Calculated properties

| formula | space group | case | functional | result |
|---|---|---|---|---|
| Fe3As | #221 | - | DFT (PBEsol) | density of states within about 0.2 eV of the Fermi level 1.447 states/eV per atom; mean Fermi velocity 2.101 10⁵ m/s; spin polarisation near the Fermi level -26.87 %; shear modulus (Hill average) 21.68 GPa; Young's modulus (Hill average) 57.56 GPa; elastic constant C11 64.60 GPa |
| Y3AuZn2 | #164 | (11-20) face, 12.5 Å slab | DFT (PBEsol) | density of states within about 0.2 eV of the Fermi level 0.868 states/eV per atom |
| TaAlB | #63 | (100) face, 9.9 Å slab | r2SCAN+SOC | density of states within about 0.2 eV of the Fermi level 0.535 states/eV per atom |
| LaRuNiAs2 | #129 | (100) face, 8.5 Å slab | r2SCAN meta-GGA | density of states within about 0.2 eV of the Fermi level 0.734 states/eV per atom |
| CaScTaIr2 | #119 | (100) face, 6.5 Å slab | r2SCAN meta-GGA | density of states within about 0.2 eV of the Fermi level 0.906 states/eV per atom |
| Zr2TaGe6 | #21 | (001) face, 20.8 Å slab | HSE06 hybrid DFT | density of states within about 0.2 eV of the Fermi level 0.288 states/eV per atom |
| MgZrPtAg | #216 | (110) face, 4.6 Å slab | DFT-LDA | density of states within about 0.2 eV of the Fermi level 0.871 states/eV per atom |
| WIr3 | - | film with its surfaces parallel to the (100) planes, film thickness ca. 9 Å, {0001} surface in the underlying hexagonal setting | r2SCAN meta-GGA | density of states within about 0.2 eV of the Fermi level 0.710 states/eV per atom |
| Sc3Zn4Si2 | #189 | (10-10) face, 16.7 Å slab | SOGGA | density of states within about 0.2 eV of the Fermi level 0.393 states/eV per atom |
| Ba2Ca3Ag2 | #12 | - | MS0 | density of states within about 0.2 eV of the Fermi level 0.852 states/eV per atom |
| Ni3Al | Pmmn | (100) surface, 6.1 Å film | r2SCAN+rVV10 | density of states within about 0.2 eV of the Fermi level 1.415 states/eV per atom |
| YNiSn | #189 | (10-10) face, 12.5 Å slab | r2SCAN+rVV10 | density of states within about 0.2 eV of the Fermi level 0.615 states/eV per atom |